Computed values

Compound, Symmetry, Functional, Result
Hf3Mn2Si4, C2/m, DFT (r2SCAN), ρλ along the worst axis 40.4 ×10⁻¹⁶ Ω m²
BiSrBa2O6, P-31c, DFT (r2SCAN), 5p orbital population per Ba atom (occupied states) 5.9; centroid of the occupied Ba 5p PDOS (EF = 0) -10.35 eV; 6s orbital population per Bi atom (occupied states) 1.0; centroid of the occupied Bi 6s PDOS (EF = 0) -7.72 eV; 6p orbital population per Bi atom (occupied states) 1.1; centroid of the occupied Bi 6p PDOS (EF = 0) -3.11 eV
Zn6Ag2Pd, P-62m, DFT (r2SCAN), Pd-4d N(EF) per eV per Pd atom 0.29; Ag-4d N(EF) per eV per Ag atom 0.048; Zn-3d N(EF) per eV per Zn atom 0.007
Zn3Cu2Ca, P6/mmm, DFT (r2SCAN), calcium electric field gradient (Vzz) 2.22 ×10²¹ V/m²; ηQ(Ca) 0.00; magnitude of the Ca quadrupole coupling constant 2.19 MHz; position of the highest-frequency peak in the calcium NQR spectrum 0.470 MHz; copper electric field gradient (Vzz) -1.18 ×10²¹ V/m²; ηQ(Cu) 0.00